Calculated properties

Calculations on AsCoLaO6 in C2 with r2SCAN+U yield an elastic constant (C46) of -31.2 GPa.
With r2SCAN+U, we obtain for V3OF7 in C2221 an elastic constant (C11) of 237 GPa, an elastic constant (C12) of 32.9 GPa, an elastic constant (C13) of 43.8 GPa, an elastic constant (C22) of 109 GPa, an elastic constant (C23) of 80.3 GPa and an elastic constant (C33) of 206 GPa.
With r²SCAN, we obtain for Ru4Ti5Zn in P4/mmm an elastic constant (C11) of 392 GPa, an elastic constant (C12) of 109 GPa, an elastic constant (C13) of 126 GPa, an elastic constant (C33) of 309 GPa, an elastic constant (C44) of 96.0 GPa and an elastic constant (C66) of 97.4 GPa.
With r²SCAN, we obtain for GeLaPd2 in Pnma an elastic constant (C44) of 19.0 GPa, an elastic constant (C55) of 42.6 GPa and an elastic constant (C66) of 29.1 GPa.
Calculations on MnUF6·3H2O in C2/c with r2SCAN+U yield an elastic constant (C46) of -3.0 GPa.
With r2SCAN+U, we obtain for In2O6VZn in P1 an elastic constant (C45) of 4.6 GPa, an elastic constant (C46) of 0.9 GPa and an elastic constant (C56) of 13.9 GPa.
With r²SCAN, we obtain for Ga5RuSc6 in Cmmm an elastic constant (C44) of 78.6 GPa, an elastic constant (C55) of 79.0 GPa and an elastic constant (C66) of 24.9 GPa.
Calculations on CuGaInZr in Pmmm with r²SCAN yield an elastic constant (C11) of 181 GPa, an elastic constant (C12) of 79.4 GPa, an elastic constant (C13) of 73.2 GPa, an elastic constant (C22) of 192 GPa, an elastic constant (C23) of 72.0 GPa and an elastic constant (C33) of 176 GPa.